First-principles data

At the HSE06 ΔSCF on r2SCAN+rVV10 geometries level, a Br atom (bonded to 2 Zr of the surface) of reacted SiBr4 (split into Br3Si (on O and Zr) and Br (on Zr)) on clean monoclinic ZrO2(-111) slab (coverage 0.75 × 10¹⁴ cm⁻²) (remark: not checked against measurements; other products may be lower) shows a Br 3d5/2 BE shift (reference: Br attached to Si in SiBr4 vapor) of -3.13 eV.